1. O_i in the interface region of Al2O3 on As-terminated In0.5Ga0.5As(001), 3.1 Å into the In0.5Ga0.5As from interface 1, the upper As-terminated (001) face of In0.5Ga0.5As against Al2O3, bonded to 1 As + 1 Ga at charge 0, bonded to 1 Al + 1 Ga at charge -2: HISS (remark: one site in one model; one charge is only metastable; not converged with the cell's size; its depth differs with its charge; the same calculation in HSE06 missed its lab check) 0/-1 CTL relative to the In0.5Ga0.5As VBM 0.92 eV